Computed values

compound & case & theory & remark & quadrupole coupling C_Q of ¹⁷O [MHz] & field-gradient asymmetry η \\
\hline
amorphous InGaZnO4 of low density (5.24 g/cm³) & O atom (bonded to 3 In and 1 Zn; 3.96 Å from the defect) at interstitial H (charge +1; as a hydroxyl; nearest metals In at 2.6 Å, Zn at 2.6 Å, Ga at 2.7 Å, In at 2.8 Å and Zn at 2.8 Å) & r²SCAN & such values missed their lab check; a learned potential made the glass & 2.19 & 0.62 \\